Computed values

Compound  Case  Functional  Remark  Result
reaction MoCp(CO)2(NO)* → Mo(cyclo[CCHCHCHCH])(CO)2(NO)* + H* on Mo(321)  -  harmonic transition-state theory on optB88-vdW//rev-vdW-DF2  the same calculation in rev-vdW-DF2 missed its lab check on barriers; it probably has a faster way to split  log10 of the forward rate constant in s⁻¹ (200 °C) 0.5; log10 of the forward rate constant in s⁻¹ (300 °C) 2.6; log10 of the forward rate constant in s⁻¹ (400 °C) 4.2; log10 of the backward rate constant in s⁻¹ (300 °C, per site at unit coverages) -2.2; log10 of the reaction probability per collision from the gas (300 °C) 0.0
the reaction CH2CHCCH* + O* → CHCHCCH* + OH* on Ru(10-15)  -  harmonic transition-state theory on rev-vdW-DF2  this method missed its lab check on barriers  log10 of the forward rate constant in s⁻¹ (200 °C, per site at unit coverages) -1.4; log10 of the forward rate constant in s⁻¹ (300 °C, per site at unit coverages) 1.0; log10 of the forward rate constant in s⁻¹ (400 °C, per site at unit coverages) 2.8; log10 of the backward rate constant in s⁻¹ (300 °C, per site at unit coverages) 2.3
formation of iPr-amd* and BH2* from BH2N(C(CH3)(NCH(CH3)2))(CH(CH3)2)* on the (111) surface of copper  iPr-amd: N,N'-diisopropylacetamidinate  harmonic transition-state theory on r2SCAN+rVV10//rev-vdW-DF2  the same calculation in rev-vdW-DF2 missed its lab check on barriers  log10 of the forward rate constant in s⁻¹ (200 °C) 1.6; log10 of the forward rate constant in s⁻¹ (300 °C) 3.6; log10 of the forward rate constant in s⁻¹ (400 °C) 5.1; log10 of the backward rate constant in s⁻¹ (300 °C, per site at unit coverages) 10.6; log10 of the reaction probability per collision from the gas (300 °C) -2.3
cyclo[CH2CH2CH2CH2CH2]* + * → cyclo[CH2CH2CH2CH2CH]* + H* on NiAl(110) (Al/Ni-terminated)  -  harmonic transition-state theory on rev-vdW-DF2  this method missed its lab check on barriers  log10 of the forward rate constant in s⁻¹ (200 °C) -0.2; log10 of the forward rate constant in s⁻¹ (300 °C) 1.9; log10 of the forward rate constant in s⁻¹ (400 °C) 3.4; log10 of the backward rate constant in s⁻¹ (300 °C, per site at unit coverages) 7.7; log10 of the reaction probability per collision from the gas (300 °C) -10.4
surface reaction SiH3I* → SiH3* + I* on the Si-terminated MnP-type RhSi(011) surface (axes b < a < c)  -  harmonic transition-state theory on RPBE//rev-vdW-DF2  a pose with a barely broken bond is lower; no saddle was found on the path  log10 of the forward rate constant in s⁻¹ (200 °C) 11.2; log10 of the forward rate constant in s⁻¹ (300 °C) 11.8; log10 of the forward rate constant in s⁻¹ (400 °C) 12.3
H-elimination step cyclo[CCH2CH2CHCHCH2CH2CH]* → cyclo[CCH2CH2CHCCH2CH2CH]* + H* on an Ir(111) slab  -  harmonic transition-state theory on optB88-vdW//rev-vdW-DF2  the same calculation in rev-vdW-DF2 missed its lab check on barriers  log10 of the forward rate constant in s⁻¹ (200 °C) 11.4; log10 of the forward rate constant in s⁻¹ (300 °C) 11.7; log10 of the forward rate constant in s⁻¹ (400 °C) 11.8; log10 of the backward rate constant in s⁻¹ (300 °C, per site at unit coverages) 7.0
the reaction Al(CH3)2Cl* + TaBr5* → Al(CH3)2BrCl* + TaBr4* on Al-terminated Al3Ta(110)  -  harmonic transition-state theory on rev-vdW-DF2  this method missed its lab check on barriers; further bonds break past the saddle  log10 of the forward rate constant in s⁻¹ (200 °C, per site at unit coverages) 4.0; log10 of the forward rate constant in s⁻¹ (300 °C, per site at unit coverages) 5.5; log10 of the forward rate constant in s⁻¹ (400 °C, per site at unit coverages) 6.5; log10 of the backward rate constant in s⁻¹ (300 °C, per site at unit coverages) -3.2
RhCl(PF3)* dissociation into RhCl* and PF3* on Rh(111) with 4.0 preadsorbed CO per nm²  1.01 nm² of surface per periodic cell  harmonic transition-state theory on optB88-vdW//rev-vdW-DF2  the same calculation in rev-vdW-DF2 missed its lab check on clean surfaces' barriers  log10 of the forward rate constant in s⁻¹ (200 °C) 6.6; log10 of the forward rate constant in s⁻¹ (300 °C) 7.6; log10 of the forward rate constant in s⁻¹ (400 °C) 8.3; log10 of the backward rate constant in s⁻¹ (300 °C, per site at unit coverages) 7.0
dissociative splitting of P2(ads) to 2 P(ads) over Si-terminated Mo3Si (110)  -  harmonic transition-state theory on optB88-vdW//rev-vdW-DF2  the same calculation in rev-vdW-DF2 missed its lab check on barriers; a bond is so stretched that an adsorbate may be little more than its pieces  log10 of the forward rate constant in s⁻¹ (200 °C) 10.2; log10 of the forward rate constant in s⁻¹ (300 °C) 10.6; log10 of the forward rate constant in s⁻¹ (400 °C) 10.9
Al(iPr-amd)Cl2* → AlCl2* + iPr-amd* on Al/Co-terminated CoAl(110)  iPr-amd: N,N'-diisopropylacetamidinate  harmonic transition-state theory on r2SCAN+rVV10//rev-vdW-DF2  the same calculation in rev-vdW-DF2 missed its lab check on barriers; the program warned about an electronic state; the slab's lower magnetic state isn't used  log10 of the forward rate constant in s⁻¹ (200 °C) 10.8; log10 of the forward rate constant in s⁻¹ (300 °C) 11.2; log10 of the forward rate constant in s⁻¹ (400 °C) 11.4
hydrogen transfer step MeC(NiPr)2* + CH3CH2OH* → MeC(NiPr)(NHiPr)* + CH3CH2O* on Co(0001)  HiPr-amd: N,N'-diisopropylacetamidine, iPr-amd: N,N'-diisopropylacetamidinate  harmonic transition-state theory on RPBE//rev-vdW-DF2  -  log10 of the forward rate constant in s⁻¹ (200 °C, per site at unit coverages) 7.4; log10 of the forward rate constant in s⁻¹ (300 °C, per site at unit coverages) 8.1; log10 of the forward rate constant in s⁻¹ (400 °C, per site at unit coverages) 8.6; log10 of the backward rate constant in s⁻¹ (300 °C, per site at unit coverages) 9.9
reaction H2* + Br* → HBr* + H* on Al/Sc-terminated Al3Sc(111)  -  harmonic transition-state theory on rev-vdW-DF2  this method missed its lab check on barriers  log10 of the forward rate constant in s⁻¹ (200 °C, per site at unit coverages) -1.2; log10 of the forward rate constant in s⁻¹ (300 °C, per site at unit coverages) 1.3; log10 of the forward rate constant in s⁻¹ (400 °C, per site at unit coverages) 3.0; log10 of the backward rate constant in s⁻¹ (300 °C, per site at unit coverages) 12.4